Computed values

With optB88-vdW, we obtain for NbMoS4 (space group Pm) a mean density of states in a window of roughly ±0.2 eV centred on E$_F$ of 0.507 states/eV per atom.
Calculations on potassium sodium silicide (KNaSi$_7$) (space group P3m1) with GGA-PBE yield a mean density of states in a window of roughly ±0.2 eV centred on E$_F$ of 0.218 states/eV per atom.